{"compound": "gaseous AlMe2(StBu)", "system": "name: (tert-butanethiolato)dimethylaluminium", "method": "ωB97M-V//ωB97X-D3(BJ)", "contribution of aluminum 3p atomic orbitals to the molecular orbital holding the excess electron in the relaxed anion [%]": 46, "contribution of aluminum 3s atomic orbitals to the molecular orbital holding the excess electron in the relaxed anion [%]": 19, "contribution of sulfur 3p atomic orbitals to the molecular orbital holding the excess electron in the relaxed anion [%]": 7, "contribution of hydrogen 1s atomic orbitals to the molecular orbital holding the excess electron in the relaxed anion [%]": 6, "contribution of carbon 2p atomic orbitals to the molecular orbital holding the excess electron in the relaxed anion [%]": 6, "residual weight of the relaxed anion's extra-electron orbital after projecting out the occupied free-atom shells [%]": 13}
{"compound": "gaseous AlH2Me", "system": "name: dihydrido(methyl)aluminium", "method": "ωB97M-V//ωB97X-D3(BJ)", "contribution of aluminum 3p atomic orbitals to the molecular orbital holding the excess electron in the relaxed anion [%]": 74, "contribution of aluminum 3s atomic orbitals to the molecular orbital holding the excess electron in the relaxed anion [%]": 11, "contribution of hydrogen 1s atomic orbitals to the molecular orbital holding the excess electron in the relaxed anion [%]": 6, "residual weight of the relaxed anion's extra-electron orbital after projecting out the occupied free-atom shells [%]": 7, "√⟨r²⟩ of the excess-electron orbital at the anion's equilibrium structure [Å]": 2.4}
{"compound": "gaseous AlH(NMe2)2", "system": "name: bis(dimethylamido)hydridoaluminium", "method": "ωB97M-V//ωB97X-D3(BJ)", "remark": "the ion is at best metastable", "contribution of aluminum 3p atomic orbitals to the molecular orbital holding the excess electron in the relaxed anion [%]": 60, "contribution of aluminum 3s atomic orbitals to the molecular orbital holding the excess electron in the relaxed anion [%]": 15, "contribution of nitrogen 2p atomic orbitals to the molecular orbital holding the excess electron in the relaxed anion [%]": 8, "contribution of hydrogen 1s atomic orbitals to the molecular orbital holding the excess electron in the relaxed anion [%]": 7, "residual weight of the relaxed anion's extra-electron orbital after projecting out the occupied free-atom shells [%]": 7, "√⟨r²⟩ of the excess-electron orbital at the anion's equilibrium structure [Å]": 2.4}
{"compound": "gaseous AlH(OH)", "system": "name: hydrido(hydroxo)aluminium", "method": "ωB97M-V//ωB97X-D3(BJ)", "contribution of aluminum 3p atomic orbitals to the molecular orbital holding the excess electron in the relaxed anion [%]": 44, "contribution of aluminum 3s atomic orbitals to the molecular orbital holding the excess electron in the relaxed anion [%]": 35, "contribution of hydrogen 1s atomic orbitals to the molecular orbital holding the excess electron in the relaxed anion [%]": 15, "residual weight of the relaxed anion's extra-electron orbital after projecting out the occupied free-atom shells [%]": 4, "√⟨r²⟩ of the excess-electron orbital at the anion's equilibrium structure [Å]": 2.0}
{"compound": "gaseous AlMeBr2", "system": "name: dibromo(methyl)aluminium", "method": "ωB97M-V//ωB97X-D3(BJ)", "contribution of aluminum 3p atomic orbitals to the molecular orbital holding the excess electron in the relaxed anion [%]": 36, "contribution of aluminum 3s atomic orbitals to the molecular orbital holding the excess electron in the relaxed anion [%]": 29, "contribution of bromine 4p atomic orbitals to the molecular orbital holding the excess electron in the relaxed anion [%]": 16, "contribution of carbon 2p atomic orbitals to the molecular orbital holding the excess electron in the relaxed anion [%]": 5, "residual weight of the relaxed anion's extra-electron orbital after projecting out the occupied free-atom shells [%]": 10, "√⟨r²⟩ of the excess-electron orbital at the anion's equilibrium structure [Å]": 2.2}